(10-11)-oriented Hf2Mn3Ni surface [R-3m, no. 166], slab: large by r2SCAN meta-GGA → adsorption energy of COOH by r2SCAN -2.94 eV, adsorption energy of HCOO by r2SCAN -4.02 eV, adsorption energy of COOH less that of HCOO by r2SCAN 1.081 eV
(110)-oriented Ba3TlN surface [C2/m, no. 12] by r2SCAN meta-GGA → work function 2.54 eV
(010)-oriented NaGaSe2 surface [Pna2_1, no. 33] by r2SCAN meta-GGA → semilocal electron affinity 3.32 eV, semilocal ionisation energy 5.81 eV
Hf3MnRu4 [P4/mmm] by r2SCAN meta-GGA → largest atomic moment 3.93 μB, magnetisation 0.00 T, size of the spin polarisation at Fermi level 0.00 %, lead of parallel spins over the best other order -19 meV per magnetic atom
Ga8As7P [F-43m, no. 216] by r2SCAN meta-GGA → net moment 0.00 μB/atom
Ag5Au2 [C2/c, no. 15] by r2SCAN meta-GGA → bulk modulus 115 GPa
ε-InSe by r²SCAN+rVV10 → energy of formation -0.65 eV/atom; vs measured: InSe (phase not stated): formation enthalpy = -118 kJ/mol (powder, 298.15 K, uncertainty 13 kJ/mol, auxiliary data not documented, oxygen combustion calorimetry)
Ti4TaN4 [I4/m, no. 87] by DFT (PBEsol) → bulk modulus 272 GPa